First-principles data

We ran GGA-PBEsol on spinel MgGa2O4 [Fd-3m] (+4.5% biaxial strain in the (001) plane) and found that its calculated E$_g$^dir is 3.128 eV.
When Bi3SbTe6 [R3m] (-1% biaxial strain in the (0001) plane) is calculated with HSE03, the calculated E$_g$^dir is 0.631 eV.
When NaCuH$_2$S$_2$ [Pccm, No. 49] ((010) plane strained biaxially by +1%) is calculated with HSE03, the calculated E$_g$^dir is 2.838 eV.
We ran GGA-PBEsol on phenacite-type Ge$_3$N$_4$ (+0.5% uniaxial strain parallel to [1$\bar{1}$00]) and found that its calculated E$_g$^dir is 2.105 eV.